Within r²SCAN + a Boltzmann size-effect model, Au3Cd in Pm-3m ((001)-oriented single crystal, current in the (001) plane at 90° to [100], completely diffuse boundary scattering at the surfaces) (remark: not checked against measurements; its bulk resistivity comes from a calculation that missed its lab check) is found to have a ρ(295 K) of a square wire, w = h = 5 nm of 24.5 μΩ-cm, a ρ(295 K) of a square wire, w = h = 10 nm of 15.1 μΩ-cm and a ρ(295 K) of a square wire, w = h = 20 nm of 10.4 μΩ-cm.

Within r²SCAN + a Boltzmann size-effect model, Al2Ti in Cmmm (upper face (101), I along [10-1], single grain, diffuse surfaces (p = 0), lattice parameters with a less than b) (remark: not checked against measurements; its bulk resistivity comes from a calculation that missed its lab check) is found to have a ρ(295 K) of a square wire, w = h = 5 nm of 60.6 μΩ-cm, a ρ(295 K) of a square wire, w = h = 10 nm of 38.6 μΩ-cm and a ρ(295 K) of a square wire, w = h = 20 nm of 27.4 μΩ-cm.

Within r²SCAN + a Boltzmann size-effect model, D019 MoRh3 ((0001)-oriented single crystal, current in the (0001) plane at 90° to [11-20], completely diffuse boundary scattering at the surfaces) (remark: not checked against measurements; its bulk resistivity comes from a calculation that missed its lab check) is found to have a ρ(295 K) of a square wire, w = h = 5 nm of 38.1 μΩ-cm, a ρ(295 K) of a square wire, w = h = 10 nm of 29.3 μΩ-cm and a ρ(295 K) of a square wire, w = h = 20 nm of 24.5 μΩ-cm.

Within r²SCAN + a Boltzmann size-effect model, rock-salt yttrium monosulfide in Fm-3m ((110) surface orientation, [1-10] transport direction, no grain boundaries, purely diffuse surface scattering) (remark: not checked against measurements; its bulk resistivity comes from a calculation that missed its lab check) is found to have a ρ(295 K) of a square wire, w = h = 5 nm of 43.4 μΩ-cm, a ρ(295 K) of a square wire, w = h = 10 nm of 32.9 μΩ-cm and a ρ(295 K) of a square wire, w = h = 20 nm of 27.9 μΩ-cm.

Within PBEsol + a Boltzmann size-effect model, Y2Rh3Ge in R-3m (averaged over orientations, single crystal with fully diffuse surfaces) (remark: not checked against measurements; its bulk resistivity comes from a calculation that missed its lab check) is found to have a ρ(295 K) of a square wire, w = h = 5 nm of 65.0 μΩ-cm, a ρ(295 K) of a square wire, w = h = 10 nm of 47.7 μΩ-cm, a ρ(295 K) of a square wire, w = h = 20 nm of 39.0 μΩ-cm and a ρ(295 K) of a square wire, w = h = 50 nm of 34.1 μΩ-cm.

Within r²SCAN + a Boltzmann size-effect model, CrB-type nickel monoboride ((111)-oriented single crystal, current in the (111) plane at 90° to [1-10], completely diffuse boundary scattering at the surfaces) (remark: not checked against measurements; its bulk resistivity comes from a calculation that missed its lab check) is found to have a ρ(295 K) of a square wire, w = h = 5 nm of 28.7 μΩ-cm, a ρ(295 K) of a square wire, w = h = 10 nm of 19.1 μΩ-cm and a ρ(295 K) of a square wire, w = h = 20 nm of 14.2 μΩ-cm.

C49-titanium disilicide (orientation-averaged, single crystal, diffuse surface scattering (p = 0)) was studied in RPBE + a Boltzmann size-effect model (remark: not checked against measurements; its bulk resistivity comes from a calculation that missed its lab check), where its ρ(295 K) of a square wire, w = h = 5 nm equals 79.1 μΩ-cm, its ρ(295 K) of a square wire, w = h = 10 nm equals 50.8 μΩ-cm, its ρ(295 K) of a square wire, w = h = 20 nm equals 36.3 μΩ-cm and its ρ(295 K) of a square wire, w = h = 50 nm equals 27.8 μΩ-cm.

Laves phase Mg2Cu3Si (orientation-averaged, single crystal, diffuse surface scattering (p = 0)) was studied in RPBE + a Boltzmann size-effect model (remark: not checked against measurements; its bulk resistivity comes from a calculation that missed its lab check), where its ρ(295 K) of a square wire, w = h = 5 nm equals 45.5 μΩ-cm, its ρ(295 K) of a square wire, w = h = 10 nm equals 27.5 μΩ-cm, its ρ(295 K) of a square wire, w = h = 20 nm equals 18.4 μΩ-cm and its ρ(295 K) of a square wire, w = h = 50 nm equals 12.9 μΩ-cm.

WRh3 in P63/mmc ((10-10)-oriented single crystal, current in the (10-10) plane at 90° to [0001], completely diffuse boundary scattering at the surfaces) was studied in r²SCAN + a Boltzmann size-effect model (remark: not checked against measurements; its bulk resistivity comes from a calculation that missed its lab check), where its ρ(295 K) of a square wire, w = h = 5 nm equals 46.4 μΩ-cm, its ρ(295 K) of a square wire, w = h = 10 nm equals 34.8 μΩ-cm and its ρ(295 K) of a square wire, w = h = 20 nm equals 28.8 μΩ-cm.

Within r²SCAN + a Boltzmann size-effect model, NiSi (nickel monosilicide) in Pmmn ((100) top surface, in-plane current perpendicular to [010], single crystal, fully diffuse surfaces, setting with a < b) (remark: not checked against measurements; its bulk resistivity comes from a calculation that missed its lab check) is found to have a ρ(295 K) of a square wire, w = h = 5 nm of 19.7 μΩ-cm, a ρ(295 K) of a square wire, w = h = 10 nm of 13.5 μΩ-cm and a ρ(295 K) of a square wire, w = h = 20 nm of 10.3 μΩ-cm.

Within r²SCAN + a Boltzmann size-effect model, epsilon1-copper germanide (upper face (101), I along [010], single grain, diffuse surfaces (p = 0), lattice parameters with a less than b) (remark: not checked against measurements; its bulk resistivity comes from a calculation that missed its lab check) is found to have a ρ(295 K) of a square wire, w = h = 5 nm of 24.1 μΩ-cm, a ρ(295 K) of a square wire, w = h = 10 nm of 16.0 μΩ-cm and a ρ(295 K) of a square wire, w = h = 20 nm of 11.7 μΩ-cm.

Within r²SCAN + a Boltzmann size-effect model, CrB-type NbB in Cmcm ((100) top surface, current along [001], single crystal with fully diffuse surfaces) (remark: not checked against measurements; its bulk resistivity comes from a calculation that missed its lab check) is found to have a ρ(295 K) of a square wire, w = h = 5 nm of 33.6 μΩ-cm, a ρ(295 K) of a square wire, w = h = 10 nm of 21.0 μΩ-cm and a ρ(295 K) of a square wire, w = h = 20 nm of 14.5 μΩ-cm.

Within r²SCAN + a Boltzmann size-effect model, half-Heusler MgNiBi in F-43m ((110) surface orientation, [1-10] transport direction, no grain boundaries, purely diffuse surface scattering) (remark: not checked against measurements; its bulk resistivity comes from a calculation that missed its lab check) is found to have a ρ(295 K) of a square wire, w = h = 5 nm of 33.7 μΩ-cm, a ρ(295 K) of a square wire, w = h = 10 nm of 21.4 μΩ-cm and a ρ(295 K) of a square wire, w = h = 20 nm of 15.3 μΩ-cm.

CaCu5-type SrCu5 ((11-20)-oriented single crystal, current in the (11-20) plane at 90° to [0001], completely diffuse boundary scattering at the surfaces) was studied in r²SCAN + a Boltzmann size-effect model (remark: not checked against measurements; its bulk resistivity comes from a calculation that missed its lab check), where its ρ(295 K) of a square wire, w = h = 5 nm equals 44.2 μΩ-cm, its ρ(295 K) of a square wire, w = h = 10 nm equals 28.9 μΩ-cm and its ρ(295 K) of a square wire, w = h = 20 nm equals 20.9 μΩ-cm.

Within r²SCAN + a Boltzmann size-effect model, L12 MgAg3 in Pm-3m (averaged over orientations, single crystal with fully diffuse surfaces) (remark: not checked against measurements; its bulk resistivity comes from a calculation that missed its lab check) is found to have a ρ(295 K) of a square wire, w = h = 5 nm of 20.1 μΩ-cm, a ρ(295 K) of a square wire, w = h = 10 nm of 11.6 μΩ-cm, a ρ(295 K) of a square wire, w = h = 20 nm of 7.22 μΩ-cm and a ρ(295 K) of a square wire, w = h = 50 nm of 4.60 μΩ-cm.

D022 titanium trialuminide ((101)-oriented D0_22 single crystal, current in the (101) plane at 90° to [010], completely diffuse boundary scattering at the surfaces) was studied in r²SCAN + a Boltzmann size-effect model (remark: not checked against measurements; its bulk resistivity comes from a calculation that missed its lab check), where its ρ(295 K) of a square wire, w = h = 5 nm equals 39.8 μΩ-cm, its ρ(295 K) of a square wire, w = h = 10 nm equals 24.7 μΩ-cm and its ρ(295 K) of a square wire, w = h = 20 nm equals 17.1 μΩ-cm.

Within r²SCAN + a Boltzmann size-effect model, Pt2Al3 in P-3m1 ((11-20) surface orientation, [0001] transport direction, no grain boundaries, purely diffuse surface scattering) (remark: not checked against measurements; its bulk resistivity comes from a calculation that missed its lab check) is found to have a ρ(295 K) of a square wire, w = h = 5 nm of 52.1 μΩ-cm, a ρ(295 K) of a square wire, w = h = 10 nm of 32.7 μΩ-cm and a ρ(295 K) of a square wire, w = h = 20 nm of 21.7 μΩ-cm.

Zr2Si (dizirconium silicide) in I4/mcm ((110)-oriented single crystal, current in the (110) plane at 90° to [001], completely diffuse boundary scattering at the surfaces) was studied in r²SCAN + a Boltzmann size-effect model (remark: not checked against measurements; its bulk resistivity comes from a calculation that missed its lab check), where its ρ(295 K) of a square wire, w = h = 5 nm equals 87.3 μΩ-cm, its ρ(295 K) of a square wire, w = h = 10 nm equals 59.4 μΩ-cm and its ρ(295 K) of a square wire, w = h = 20 nm equals 45.0 μΩ-cm.

AlB2-type niobium diboride in P6/mmm ((0001)-oriented single crystal, current in the (0001) plane at 90° to [11-20], completely diffuse boundary scattering at the surfaces) was studied in r²SCAN + a Boltzmann size-effect model (remark: not checked against measurements; its bulk resistivity comes from a calculation that missed its lab check), where its ρ(295 K) of a square wire, w = h = 5 nm equals 22.2 μΩ-cm, its ρ(295 K) of a square wire, w = h = 10 nm equals 15.9 μΩ-cm and its ρ(295 K) of a square wire, w = h = 20 nm equals 12.7 μΩ-cm.

AuCu3-type YSn3 in Pm-3m ((001) top surface, current along [100], single crystal with fully diffuse surfaces) was studied in r²SCAN + a Boltzmann size-effect model (remark: not checked against measurements; its bulk resistivity comes from a calculation that missed its lab check; the phonons aren't converged), where its ρ(295 K) of a square wire, w = h = 5 nm equals 47.7 μΩ-cm, its ρ(295 K) of a square wire, w = h = 10 nm equals 37.4 μΩ-cm and its ρ(295 K) of a square wire, w = h = 20 nm equals 32.5 μΩ-cm.

hcp zinc ((0001) surface orientation, [11-20] transport direction, no grain boundaries, purely diffuse surface scattering) was studied in r²SCAN + a Boltzmann size-effect model (remark: not checked against measurements), where its ρ(295 K) of a square wire, w = h = 5 nm equals 20.0 μΩ-cm, its ρ(295 K) of a square wire, w = h = 10 nm equals 13.8 μΩ-cm and its ρ(295 K) of a square wire, w = h = 20 nm equals 10.5 μΩ-cm.

Within PBEsol + a Boltzmann size-effect model, C49 hafnium disilicide in Cmcm (orientation-averaged, single crystal, diffuse surface scattering (p = 0)) (remark: not checked against measurements; its bulk resistivity comes from a calculation that missed its lab check) is found to have a ρ(295 K) of a square wire, w = h = 5 nm of 73.6 μΩ-cm, a ρ(295 K) of a square wire, w = h = 10 nm of 46.5 μΩ-cm, a ρ(295 K) of a square wire, w = h = 20 nm of 32.6 μΩ-cm and a ρ(295 K) of a square wire, w = h = 50 nm of 24.3 μΩ-cm.

Within r²SCAN + a Boltzmann size-effect model, D022 VNi3 ((111) surface orientation, [1-10] transport direction, no grain boundaries, purely diffuse surface scattering) (remark: not checked against measurements; its bulk resistivity comes from a calculation that missed its lab check) is found to have a ρ(295 K) of a square wire, w = h = 5 nm of 42.4 μΩ-cm, a ρ(295 K) of a square wire, w = h = 10 nm of 27.8 μΩ-cm and a ρ(295 K) of a square wire, w = h = 20 nm of 20.5 μΩ-cm.

TiN (titanium mononitride) (orientation-averaged, single crystal, diffuse surface scattering (p = 0)) was studied in RPBE + a Boltzmann size-effect model (remark: not checked against measurements; its bulk resistivity comes from a calculation that missed its lab check), where its ρ(295 K) of a square wire, w = h = 5 nm equals 29.9 μΩ-cm, its ρ(295 K) of a square wire, w = h = 10 nm equals 23.5 μΩ-cm, its ρ(295 K) of a square wire, w = h = 20 nm equals 20.6 μΩ-cm and its ρ(295 K) of a square wire, w = h = 50 nm equals 19.0 μΩ-cm.